First-principles data

formula	space group	method	result
SmRu₄Sn₆	I-42m, #121	DFT-r2SCAN	stiffness coefficient c11 217 GPa; stiffness coefficient c12 78.7 GPa; stiffness coefficient c13 88.6 GPa; stiffness coefficient c33 227 GPa; stiffness coefficient c44 66.0 GPa; stiffness coefficient c66 52.8 GPa
YMgCuP2	P3m1	DFT-r2SCAN	stiffness coefficient c11 177 GPa; stiffness coefficient c12 47.9 GPa; stiffness coefficient c13 47.4 GPa; stiffness coefficient c33 86.9 GPa; stiffness coefficient c44 48.7 GPa; stiffness coefficient c14 5.7 GPa
Mo₂Ru₆B	Fm-3m, #225	DFT-r2SCAN	stiffness coefficient c11 497 GPa; stiffness coefficient c12 208 GPa; stiffness coefficient c44 175 GPa
PtInSn	F-43m, #216	DFT-r2SCAN	stiffness coefficient c11 154 GPa; stiffness coefficient c12 85.8 GPa; stiffness coefficient c44 33.6 GPa
Y6SbP2Te3	C2/m	r2SCAN+rVV10	stiffness coefficient c44 75.8 GPa; stiffness coefficient c55 40.4 GPa; stiffness coefficient c66 35.2 GPa; stiffness coefficient c15 16.8 GPa; stiffness coefficient c25 -9.5 GPa; stiffness coefficient c35 -6.3 GPa
Ba₂ZnIn₄Ge₃	P-4m2, #115	DFT-r2SCAN	stiffness coefficient c11 62.0 GPa; stiffness coefficient c12 51.2 GPa; stiffness coefficient c13 29.0 GPa; stiffness coefficient c33 74.4 GPa; stiffness coefficient c44 23.4 GPa; stiffness coefficient c66 20.8 GPa
La3Cd2As6	C2/m	DFT-r2SCAN	stiffness coefficient c46 3.0 GPa
Ba₂Mn(AsO₄)₂	P2₁/c, #14	r2SCAN+U	stiffness coefficient c46 6.5 GPa
Cr₂TiTe₆	C2/m, #12	r2SCAN+rVV10	stiffness coefficient c44 21.9 GPa; stiffness coefficient c55 6.9 GPa; stiffness coefficient c66 7.7 GPa; stiffness coefficient c15 -1.4 GPa; stiffness coefficient c25 -0.9 GPa; stiffness coefficient c35 6.0 GPa
MgAl₂Te₃Se	P1, #1	r2SCAN+rVV10	stiffness coefficient c45 -0.4 GPa; stiffness coefficient c46 -0.1 GPa; stiffness coefficient c56 0.8 GPa
Y₆Bi₃SbAs₂	C2/m, #12	r2SCAN+rVV10	stiffness coefficient c11 154 GPa; stiffness coefficient c12 23.6 GPa; stiffness coefficient c13 26.9 GPa; stiffness coefficient c22 120 GPa; stiffness coefficient c23 59.6 GPa; stiffness coefficient c33 119 GPa
Mg₃Ag₄In	R-3m, #166	DFT-r2SCAN	stiffness coefficient c11 136 GPa; stiffness coefficient c12 52.3 GPa; stiffness coefficient c13 37.8 GPa; stiffness coefficient c33 149 GPa; stiffness coefficient c44 26.5 GPa; stiffness coefficient c14 -21.8 GPa